Computed values

Crystal  Space group  Case  Theory  Remark  Result
ordered TiPtGe₀.₇₅Si₀.₂₅  No. 160  Cu incorporated on the Pt sublattice (CuPt) (site 4 of 4), 1 out of 12  HSE06  -  calculated HOMO-LUMO gap 0.000 eV
Cs₂SCl₄Br₂  No. 139  Se incorporated on the Br sublattice (SeBr), 1 out of 8  r²SCAN  doubtful: the cell's symmetry or starting geometry may have kept it from a lower structure  calculated HOMO-LUMO gap 0.000 eV
Mg₃MnN₃  No. 63  O incorporated on the N sublattice (ON) (6-fold site), 1 out of 12  MVS  doubtful: the moment doesn't fit the electron count, so bands are partly filled on this k-mesh  calculated HOMO-LUMO gap 0.000 eV
Cs₂LiBi  No. 63  neutral Bi-site vacancy (VBi), 32-atom simulation cell  r²SCAN  -  calculated HOMO-LUMO gap 0.000 eV
CuSO₃  No. 12  Se incorporated on the O sublattice (SeO) (2-fold site), 1 out of 18  HISS  -  calculated HOMO-LUMO gap 3.123 eV; net μ_spin per cell 0.000 μB; maximum spin magnetic moment on a single atom 0.778 μB
SrO₂ (strontium peroxide)  No. 63  In incorporated on the Sr sublattice (InSr), 1 out of 12  LDA  -  calculated HOMO-LUMO gap 0.281 eV
YSc4Ir5  P4/mmm  Hf substituting for Sc (8-fold site), 1 in 16  SOGGA11  -  calculated HOMO-LUMO gap 0.000 eV
SrVP2O8  C2/m  -  HSE06  -  calculated HOMO-LUMO gap 2.787 eV; maximum spin magnetic moment on a single atom 0.853 μB
kesterite-type CZTSe  -  -  r²SCAN+D3(BJ)-ATM  -  calculated HOMO-LUMO gap 0.108 eV
NiTi₂O₅  No. 63  -  GAM  -  calculated HOMO-LUMO gap 0.133 eV
InGa₅Sb₆  No. 156  -  GGA-PBEsol  -  calculated HOMO-LUMO gap 0.000 eV
ScAs₃S₆  No. 11  P incorporated on the S sublattice (PS) (site 2 of 6), 1 out of 24  rVV10  -  calculated HOMO-LUMO gap 0.228 eV
In4GaP2Sb3  P1  neutral P vacancy (next to 4 In), 30-atom cell  LDA  -  calculated HOMO-LUMO gap 0.000 eV
Rb2HfClBr5  I4mm  neutral Rb vacancy, 36-atom cell  HSE06  doubtful: the cell's symmetry or starting geometry may have kept it from a lower structure  calculated HOMO-LUMO gap 0.000 eV
ordered In₀.₁₂₅Ga₀.₈₇₅P₀.₁₂₅Sb₀.₈₇₅  No. 8  neutral Sb-site vacancy (VSb) (site 3 of 7), 32-atom simulation cell  HSE06  -  calculated HOMO-LUMO gap 0.000 eV
CsK11Ga12H12  C2/m  close pair  HSE06  doubtful  calculated HOMO-LUMO gap 0.080 eV
AgFeF₄  No. 63  Ru incorporated on the Fe sublattice (RuFe), 1 out of 6  HSE06  not the ground state  calculated HOMO-LUMO gap 1.815 eV; net μ_spin per cell 26 μB; maximum spin magnetic moment on a single atom 4.253 μB
chalcopyrite ZnSnP2  I-42d  Br substituting for P, 25% Br  LDA+U  -  calculated HOMO-LUMO gap 0.000 eV
ordered HfS₁.₂Se₀.₄Te₀.₄  No. 8  Lu incorporated on the Hf sublattice (LuHf) (next to 4 S, 1 Se and 1 Te), 1 out of 10  rev-vdW-DF2  -  calculated HOMO-LUMO gap 0.000 eV
PbSnSSe  R-3m  -  GGA-PBEsol  -  calculated HOMO-LUMO gap 0.018 eV
Mn₂CoO₆  -  neutral O-site vacancy (VO) (next to 1 Co and 2 Mn) in a sheet, 27-atom simulation cell  r²SCAN+rVV10  not the ground state  calculated HOMO-LUMO gap 0.281 eV
W₂MoSe₂Te₄  No. 187  neutral W self-interstitial (Wᵢ), 36-atom simulation cell  r²SCAN+rVV10  doubtful: the moment doesn't fit the electron count, so bands are partly filled on this k-mesh  calculated HOMO-LUMO gap 0.000 eV
In5AlP2As4  P1  Cd substituting for In (site 1 of 5), 1 in 15  HSE06  -  calculated HOMO-LUMO gap 0.000 eV
Hg₃Zn₅FeSe₉  No. 143  two widely spaced dopants  MS-PBEl  -  calculated HOMO-LUMO gap 0.000 eV
Te  P3121  Ca substituting for Te, 3.7% Ca  LDA  doubtful: the k-mesh, or the interpolation on it, may be too coarse  calculated HOMO-LUMO gap 0.000 eV
CsVF₃  No. 221  neutral F self-interstitial (Fᵢ), 30-atom simulation cell  DD-r²SCANH  -  calculated HOMO-LUMO gap 1.778 eV; net μ_spin per cell 1 μB; maximum spin magnetic moment on a single atom 2.503 μB
Ba₆Ge₂O  No. 14  -  GAM  -  calculated HOMO-LUMO gap 0.034 eV
Ti2Cl3Br3  P-62m  neutral Cl interstitial, 24-atom cell  HSE06+D3(BJ)  -  calculated HOMO-LUMO gap 0.000 eV
MgVO3  Cmcm  -  HSE06  -  calculated HOMO-LUMO gap 4.030 eV; maximum spin magnetic moment on a single atom 1.025 μB
CsCdCl₂Br  No. 123  neutral Br-site vacancy (VBr), 40-atom simulation cell  HSE06  -  calculated HOMO-LUMO gap 0.000 eV
y-yttrium pyrosilicate  -  Cr incorporated on the Si sublattice (CrSi) (site 2 of 2), 1 out of 8  GGA-PBEsol  -  calculated HOMO-LUMO gap 1.387 eV
beta-PbO  Pbcm  Re substituting for Pb, 1 in 16  DD-RSH-CAM  -  calculated HOMO-LUMO gap 0.587 eV; net μ_spin per cell 1 μB; maximum spin magnetic moment on a single atom 0.071 μB